Computed values

## LaAlSn2 (space group P-3m1, no. 164), fixed LaAlGe2 cell
DFT (PBEsol) results
mean nearest-neighbor separation: 2.701 Å
average distance from the Sn site to its first coordination shell: 2.609 Å